Simulation summary

formula, symmetry, theory, field gradient Vzz (Au) [×10²¹ V/m²], field gradient's asymmetry (Au), quadrupole coupling size (Au) [MHz], highest NQR line (Au) [MHz]
Ca3Ag2AuIn3, P-62m, r2SCAN meta-GGA, 2.00, 0.00, 26.4, 13.2